DFT results

compound & theory & remark & result \\
\hline
dissociation of adsorbed SiCl into adsorbed Cl and Si on Mo(321) & harmonic transition-state theory on RPBE//rev-vdW-DF2 & the saddle is mainly another motion than the bond's breaking & log10 of the rate constant of the forward reaction in s⁻¹ at 200 °C 11.8; log10 of the rate constant of the forward reaction in s⁻¹ at 300 °C 11.8; log10 of the rate constant of the forward reaction in s⁻¹ at 400 °C 11.9; log10 of the reverse reaction rate per site in s⁻¹ at unit coverages and 300 °C 1.3 \\
cyclo[C(CH)CHCHCHCH]* + O* → cyclo[C(C)CHCHCHCH]* + OH* on Ru(0001) & harmonic transition-state theory on r2SCAN+rVV10//rev-vdW-DF2 & the same calculation in rev-vdW-DF2 missed its lab check on barriers & log10 k_fwd (s⁻¹ per site, unit coverages) at 200 °C -2.4; log10 k_fwd (s⁻¹ per site, unit coverages) at 300 °C 0.4; log10 k_fwd (s⁻¹ per site, unit coverages) at 400 °C 2.3; log10 of the reverse reaction rate per site in s⁻¹ at unit coverages and 300 °C 4.3 \\